Si2 Zr1 (space group Cmcm), interstitial S diffusion, S substitutional on a Si site by kick-out in the ground state, highest saddle of [100] migration, S coordinated by 4 Si + 3 Zr, host Si atoms off their lattice sites | r2SCAN | minimum S-Si distance: 2.32 Å | minimum S-Zr distance: 2.70 Å | off-centre distance of sulfur from the closest ideal silicon site (vacated): 0.35 Å